Calculations on monoclinic Ba3RuO6 (space group P21/c) with r2SCAN yield a shear modulus of 19 GPa and a Young's modulus of 54 GPa.

Calculations on Sr2TeBr2 (space group P-3m1) with r²SCAN+rVV10 yield a shear modulus of 12 GPa and a Young's modulus of 31 GPa.

With r²SCAN+rVV10, we obtain for monoclinic Bi4Te5Se (space group C2/m) a shear modulus of 18 GPa and a Young's modulus of 46 GPa.

With r²SCAN+rVV10, we obtain for Sn2P2Se6 (space group P21/c) a shear modulus of 15 GPa and a Young's modulus of 37 GPa.

With r2SCAN, we obtain for rhombohedral Mo3Se4 (space group R-3) a shear modulus of 21 GPa and a Young's modulus of 51 GPa.

With r2SCAN, we obtain for CaNiSiN (space group P4/nmm) a shear modulus of 64 GPa and a Young's modulus of 165 GPa.

With r²SCAN+rVV10, we obtain for Ge2Se3 (space group R-3m) a shear modulus of 13 GPa and a Young's modulus of 35 GPa. Experiment gives Ge2Se3 (amorphous) a shear modulus of 8.86 GPa (glass, listed for glass transition range).

With r2SCAN, we obtain for Mg8Ru (space group I4/mmm) a shear modulus of 33 GPa and a Young's modulus of 81 GPa.

With r2SCAN, we obtain for monoclinic Ni2V2O7 (nickel(II) pyrovanadate) (space group P21/c) a shear modulus of 60 GPa and a Young's modulus of 154 GPa.

With r²SCAN+rVV10, we obtain for Sr3Ga2P4 (space group C2/c) a shear modulus of 33 GPa and a Young's modulus of 82 GPa.

Calculations on orthorhombic Er3Pt2Si3 (space group Cmcm) with r2SCAN yield a shear modulus of 72 GPa and a Young's modulus of 181 GPa.

With r2SCAN, we obtain for hexagonal Zr5Pb3Si (space group P63/mcm) a shear modulus of 71 GPa and a Young's modulus of 176 GPa.